Simulation summary

crystal  case  method  remark  wall energy [mJ/m²]
(010) 180° domain wall in orthorhombic Pca21 HfO2  with the tetragonal pattern kept and the polar layers in register, strained across the polar axis by 0% along a and +1.5% along b  LDA on r²SCAN+rVV10 geometries  not checked against measurements  402